Calculated properties

[HSE06 hybrid DFT] PbSnO2, sheet: calculated lowest direct bandgap = 3.416 eV
[MS2] Janus SnSSe (P3m1, trigonal): calculated lowest direct bandgap = 1.659 eV
[HSE06 hybrid DFT] α-Bi2SeO5, under biaxial strain of -4.5% in the (100) plane, other dimensions fixed: calculated lowest direct bandgap = 3.673 eV
[r2SCAN meta-GGA] HgRb4P2 (R-3m, rhombohedral), at the lattice parameters of K4HgP2: calculated lowest direct bandgap = 1.560 eV